At the hybrid DFT (HSE06) level, Na2MgZnAs2 (sodium magnesium zinc arsenide) [P-4m2] shows a volume per atom of 22 Å³ per atom. According to DFT (r2SCAN), MgCd2S2Se [I-4m2] has a volume per atom of 26 Å³ per atom. According to N12, SrAg2Se2 (strontium silver selenide) [R-3m] has a volume per atom of 23 Å³ per atom. According to r²SCAN0, Cu2In4SbAsTe4 [C222] has a volume per atom of 30 Å³ per atom. At the OFR2 level, Sr2AlNbO6 [Fm-3m] shows a volume per atom of 12 Å³ per atom. At the mBEEF level, the Ta-Fe-Ni-Al compound TaFeNiAl [F-43m] shows a volume per atom of 13 Å³ per atom. At the r²SCAN+D3(BJ) level, LiS8 (lithium sulfide) [C2/m] shows a volume per atom of 21 Å³ per atom. At the WC level, MgGeTe2 [R-3m] shows a volume per atom of 26 Å³ per atom. At the hybrid DFT (HSE06) level, AgInSTe [Cc] shows a volume per atom of 29 Å³ per atom. At the DFT (r2SCAN) level, Zr3Sb (zirconium antimonide) [Pmmn] shows a volume per atom of 22 Å³ per atom. According to PET-OMat-S (machine-learned potential), Rb2KTcO4 (rubidium potassium technetium oxide) [I-4] (pressurized to 10 GPa) has a volume per atom of 17 Å³ per atom. According to DFT (r2SCAN), K2InGaH4 (potassium indium gallium hydride) [Amm2] (remark: doubtful: two programs disagree under PBEsol) has a volume per atom of 20 Å³ per atom. At the hybrid DFT (HSE06) level, the Ti-Co-Ni compound Ti4Co7Ni [P2/m] (pressurized to 5 GPa) shows a volume per atom of 12 Å³ per atom. At the DFT (LDA) level, CuScGeS4 [I-4] shows a volume per atom of 21 Å³ per atom. According to SevenNet-l3i5 (machine-learned potential), MgHg3S4 [C2/m] has a volume per atom of 22 Å³ per atom. According to DFT (r2SCAN), RbKAu2S2 (rubidium potassium gold sulfide) [Amm2] has a volume per atom of 29 Å³ per atom.